Calculated properties

PtSi in Pnma, No. 62, N at a vacancy of Pt near Pt on Si's site by GGA-PBEsol (remark: the crystal distorts easily, so it may depend on the cell; may depend on the cell's size) => distance from the N defect atom to the nearest Pt site of the perfect lattice 1.27 Å